First-principles data

| formula | space group | theory | result |
|---|---|---|---|
| MgAg$_{2}$SiSe$_{4}$ | I-42m, tetragonal | r2SCAN+rVV10 | gap slope with pressure 54.8 meV/GPa; calculated gap slope with log volume -3.12 eV; calculated least direct gap slope with log volume -2.62 eV; hydrostatic bulk modulus 56.9 GPa |
| BaCo$_{2}$(AsO$_{4}$)$_{2}$ (BCAO) | R-3, rhombohedral | r2SCAN+U | gap slope with pressure 27.9 meV/GPa; calculated gap slope with log volume -1.52 eV; calculated least direct gap slope with log volume -0.13 eV; log moment slope with log volume 0.00; hydrostatic bulk modulus 54.6 GPa |
| lithium cerium sulfide Li$_{2}$CeS$_{3}$ | C2/c, monoclinic | DFT (r2SCAN) | gap slope with pressure 19.8 meV/GPa; calculated gap slope with log volume -0.89 eV; calculated least direct gap slope with log volume -0.93 eV; hydrostatic bulk modulus 45.0 GPa |
| BiCrO3 | R3c | r2SCAN+U | gap slope with pressure -12.4 meV/GPa; calculated gap slope with log volume 1.66 eV; calculated least direct gap slope with log volume 1.14 eV; log moment slope with log volume 0.19; hydrostatic bulk modulus 133 GPa |